First-principles data

HSE06 on r2SCAN geometries run on a-InGaZnO4 (cooling rate 270 K/ps), O atom (bonded to 1 In and 3 Ga; 3.89 Å from the defect) at an O vacancy (charge 0; the missing O was bonded to 1 In and 2 Ga; nearest metals Ga at 1.7 Å, In at 2.0 Å, Ga at 2.1 Å, Ga at 3.0 Å and Zn at 3.3 Å) (remark: such values missed their lab check; a learned potential made the glass) finished: NQCC C_Q for ¹⁷O = -2.07 MHz